crystal & symmetry & case & functional & remark & result \\
\hline
trigonal ordered Ta$_{0.5}$Nb$_{0.5}$SiC$_{2}$ & P3m1 & -4.5% biaxial strain in the (10-10) plane & HSE12s & doubtful & density of states within about 0.2 eV of the Fermi level 0.263 states/eV per atom \\
Au2 Cd1 Ce1 & Fm-3m & - & DFT (PBEsol) & - & density of states within about 0.2 eV of the Fermi level 2.002 states/eV per atom; mean Fermi velocity 2.058 10⁵ m/s; spin polarisation near the Fermi level 42.38 % \\
ZrTiPd2Cu2In2 & P-4m2 & - & SG4 & - & density of states within about 0.2 eV of the Fermi level 0.463 states/eV per atom \\
hexagonal BaZnGe & P6$_{3}$/mmc & +0.8% biaxial strain in the (0001) plane & hybrid DFT (HSE06) & - & density of states within about 0.2 eV of the Fermi level 0.100 states/eV per atom; energy relative to the unstrained cell 1.061 meV/atom; mean in-plane stress, positive in tension 0.814 GPa \\
alpha-tin & Fd$\bar{3}$m & - & MS1 & - & density of states within about 0.2 eV of the Fermi level 0.060 states/eV per atom \\
cubic CrMn$_{2}$Ga & Fm$\bar{3}$m & +2.4% biaxial strain in the (001) plane, other dimensions held & r2SCAN+SOC & doubtful: the run may have ended in a false, metastable or unconverged electronic or spin state & density of states within about 0.2 eV of the Fermi level 0.882 states/eV per atom; largest spin moment on one atom 3.787 μB; largest orbital moment on one atom, in size 0.021 μB \\
orthorhombic FeCo & Amm2 & - & DFT (PBEsol) & doubtful & density of states within about 0.2 eV of the Fermi level 1.459 states/eV per atom; spin polarisation near the Fermi level -0.59 % \\
Ag2Al & P21/m & - & DFT-LDA & - & density of states within about 0.2 eV of the Fermi level 0.246 states/eV per atom \\
cubic zirconium trialuminide & - & at 3 GPa & DFT (PBEsol) & - & density of states within about 0.2 eV of the Fermi level 0.449 states/eV per atom; mean Fermi velocity 7.228 10⁵ m/s \\
orthorhombic ScIrGa$_{2}$ & Cmcm & at 4.5 GPa & HISS & - & density of states within about 0.2 eV of the Fermi level 0.428 states/eV per atom \\
tetragonal TiNi$_{2}$P$_{2}$ & I4/mmm & - & DFT (r2SCAN) & - & density of states within about 0.2 eV of the Fermi level 0.343 states/eV per atom; Drude plasma energy (mean over directions) 3.150 eV; Drude plasma energy (in the basal plane) 3.177 eV; Drude plasma energy (along c) 3.095 eV; resistivity times mean free path, ρλ (mean over directions) 19.75 10⁻¹⁶ Ω m²; resistivity times mean free path, ρλ (in the basal plane) 19.38 10⁻¹⁶ Ω m² \\
orthorhombic Nb$_{2}$VN$_{3}$ & Amm2 & - & hybrid DFT (HSE06) & - & density of states within about 0.2 eV of the Fermi level 0.062 states/eV per atom \\
YAgAs & P63/mmc & - & HISS & - & density of states within about 0.2 eV of the Fermi level 0.476 states/eV per atom \\
trigonal VTa$_{2}$ & P$\bar{3}$m1 & - & hybrid DFT (HSE06) & - & density of states within about 0.2 eV of the Fermi level 1.158 states/eV per atom; mean Fermi velocity 3.597 10⁵ m/s \\
rhombohedral ordered AlP$_{0.75}$As$_{0.25}$ & R$\bar{3}$m & - & HSE12s & - & density of states within about 0.2 eV of the Fermi level 0.199 states/eV per atom \\
hexagonal HfNbAsP & P6$_{3}$mc & - & DFT (r2SCAN) & - & density of states within about 0.2 eV of the Fermi level 0.414 states/eV per atom \\
ZnAg3 & Pm-3m & - & DFT (PBEsol) & - & density of states within about 0.2 eV of the Fermi level 0.270 states/eV per atom; mean Fermi velocity 12.26 10⁵ m/s \\
hexagonal MgTiAu$_{2}$Si$_{2}$ & P$\bar{6}$m2 & on the lattice of MgScAu2Si2 & DFT (PBEsol) & - & density of states within about 0.2 eV of the Fermi level 0.437 states/eV per atom; spin polarisation near the Fermi level 23.36 %; largest spin moment on one atom 0.223 μB \\
tetragonal Sc$_{4}$RhPd$_{3}$ & P4/mmm & - & DFT (r2SCAN) & doubtful & density of states within about 0.2 eV of the Fermi level 0.533 states/eV per atom \\
rhombohedral Cd$_{2}$InN & R$\bar{3}$m & on the lattice of Mg2InN & DFT (r2SCAN) & - & density of states within about 0.2 eV of the Fermi level 0.380 states/eV per atom; mean Fermi velocity 4.714 10⁵ m/s; Drude plasma energy (mean over directions) 5.175 eV; Drude plasma energy (in the basal plane) 5.869 eV; resistivity times mean free path, ρλ (mean over directions) 15.25 10⁻¹⁶ Ω m²; resistivity times mean free path, ρλ (in the basal plane) 12.34 10⁻¹⁶ Ω m² \\
trigonal ZrPt$_{2}$SSe$_{5}$ & P3m1 & +0.75% uniaxial strain along [0001] & DFT (r2SCAN) & - & density of states within about 0.2 eV of the Fermi level 0.096 states/eV per atom \\
Ag1 Au2 In2 Pd1 & P-4m2 & - & DFT (PBEsol) & - & density of states within about 0.2 eV of the Fermi level 0.394 states/eV per atom; elastic constant C11 85.04 GPa; elastic constant C12 108.8 GPa; elastic constant C13 101.6 GPa; elastic constant C33 113.1 GPa; elastic constant C44 24.71 GPa \\
tetragonal TiHfSb & I4/mmm & - & MS2 & - & density of states within about 0.2 eV of the Fermi level 0.955 states/eV per atom \\
La3YO & Pm-3m & at 0.5 GPa & AM05 & - & density of states within about 0.2 eV of the Fermi level 0.836 states/eV per atom \\
Ta2CoAl3 & R-3m & at 10 GPa & DFT (r2SCAN) & - & density of states within about 0.2 eV of the Fermi level 0.712 states/eV per atom; Drude plasma energy (mean over directions) 3.566 eV; Drude plasma energy (in the basal plane) 3.466 eV; Drude plasma energy (along c) 3.757 eV; resistivity times mean free path, ρλ (mean over directions) 13.51 10⁻¹⁶ Ω m²; resistivity times mean free path, ρλ (in the basal plane) 14.37 10⁻¹⁶ Ω m² \\
trigonal BaPdBiO$_{6}$ & P312 & - & WC & - & density of states within about 0.2 eV of the Fermi level 0.965 states/eV per atom \\
tetragonal HfZr$_{2}$Al & P4/mmm & - & MS2 & - & density of states within about 0.2 eV of the Fermi level 0.758 states/eV per atom \\
B2 LuZn & Pm$\bar{3}$m & - & DFT (PBEsol) & - & density of states within about 0.2 eV of the Fermi level 0.847 states/eV per atom; mean Fermi velocity 3.998 10⁵ m/s \\
tetragonal TaPd$_{2}$In & P4/mmm & - & hybrid DFT (HSE06) & - & density of states within about 0.2 eV of the Fermi level 0.567 states/eV per atom; mean Fermi velocity 5.600 10⁵ m/s; shear modulus (Hill average) 51.15 GPa; Young's modulus (Hill average) 139.2 GPa; elastic constant C11 198.8 GPa; elastic constant C12 147.9 GPa \\
tetragonal Rh$_{2}$NiZn$_{4}$ & I4/mmm & - & HISS & - & density of states within about 0.2 eV of the Fermi level 0.123 states/eV per atom \\
MnHfH6 & R-3m & - & DFT (PBEsol) & - & density of states within about 0.2 eV of the Fermi level 0.285 states/eV per atom; spin polarisation near the Fermi level -94.33 %; shear modulus (Hill average) 25.41 GPa; Young's modulus (Hill average) 71.51 GPa; largest spin moment on one atom 0.893 μB; Poisson's ratio (Hill average) 0.407 \\
tetragonal CoFe$_{8}$ & I4/mmm & - & DFT (r2SCAN) & - & density of states within about 0.2 eV of the Fermi level 1.562 states/eV per atom \\